Computed values

Q: What does PBE+D3(BJ) give for Sb4Se3Te3 (P1, triclinic)?
A: The computed gap between filled and empty levels is 0.112 eV.

Q: What does HSE06@PBE give for the MgCdZn2O4(11-20) surface (P3m1, trigonal) (film 5.0 angstroms in thickness)?
A: The computed smallest direct gap is 2.998 eV.